DFT results

compound, space group, theory, remark, result
orthorhombic BaFeO4, Pnma, r²SCAN+U, -, density ρ 4.69 g/cc; formation energy with respect to competing phases 121 meV atom⁻¹
cubic Co3Rh4Ga, Im-3m, r2SCAN, -, theoretical energy gap 0.0 eV
monoclinic CoMnSe3, Cc, r2SCAN, -, theoretical energy gap 0.0 eV
tetragonal SmPb2Sn, P4/mmm, r2SCAN, 4f moments left out, net spin moment 0.0 μB per atom
tetragonal LiBePO4, I-4, PBE, -, density ρ 2.57 g/cc; formation energy with respect to competing phases -20 meV atom⁻¹; cohesive energy per atom 5.51 eV/atom
trigonal FeCo3AlSi, P3m1, r2SCAN, -, largest local moment 2.98 μB; magnetic polarization J 1.06 T; absolute spin polarisation at the Fermi level 100 %
TbFe3(BO3)4, R32, r²SCAN+U, -, density ρ 4.66 g/cc; formation energy with respect to competing phases 19 meV atom⁻¹
rhombohedral LiAuF6, R-3, HSE06, -, theoretical minimum direct energy gap 4.31 eV